DFT results

- ScPtAg (P4/nmm), (001) face, 8.7 Å slab: HSEsol+SOC density of states within about 0.2 eV of the Fermi level 0.559 states/eV per atom
- TiWN$_2$ (P3m1), (11-20) face, 7.6 Å slab: vdW-DF3-opt2 density of states within about 0.2 eV of the Fermi level 0.480 states/eV per atom